We ran DFT-PBEsol on tetragonal Sn2HF (P-4m2, no. 115) (at p = 6 GPa) and found that its density of states within about 0.2 eV of the Fermi energy is 0.323 states/eV per atom.

When rhombohedral KNN (KNaNb2O6) (R3m, no. 160) (+1.2% [0001]/[1-100] shear strain) is calculated with DFT (r2SCAN), the effective mass of electrons is 0.79 m_0.

We ran SevenNet-0 (machine-learned potential) on tetragonal HfZr3O8 (P-4m2, no. 115) (biaxially strained by +0.75% in the (001) plane) and found that its atomic volume is 12 Å3/atom.

When monoclinic MgZn5O6 (Cm, no. 8) (biaxially strained by +0.8% in the (001) plane) is calculated with DFT (LDA), the effective mass of electrons is 0.18 m_0.